Simulation summary

With r2SCAN with spin–orbit coupling, we obtain for Na2AuAs (Cmcm) a bandgap (r2SCAN, SOC included) of 0.44 eV.
Calculations on ATO-type AlPO4 with r2SCAN with spin–orbit coupling yield a bandgap (r2SCAN, SOC included) of 6.48 eV. As measured, AlPO4 (phase not stated) has an optical gap of 8.1 eV.
Calculations on AgCu2HS2O10 (C2/m) with r2SCAN with spin–orbit coupling yield a bandgap (r2SCAN, SOC included) of 0.51 eV.
With r2SCAN with spin–orbit coupling, we obtain for Sr6N3ClF2 (P-3m1) a bandgap (r2SCAN, SOC included) of 2.01 eV.
Calculations on stannite Cu2CdSiTe4 (I-42m) with r2SCAN with spin–orbit coupling yield a bandgap (r2SCAN, SOC included) of 0.60 eV.
Calculations on RbZnP (P-6m2) with r2SCAN with spin–orbit coupling yield a bandgap (r2SCAN, SOC included) of 1.11 eV.
Calculations on C19H14Cl2N2O (P-1) with r2SCAN with spin–orbit coupling yield a bandgap (r2SCAN, SOC included) of 1.90 eV.
With r2SCAN with spin–orbit coupling, we obtain for benitoite-type KCaP3O9 a bandgap (r2SCAN, SOC included) of 5.86 eV.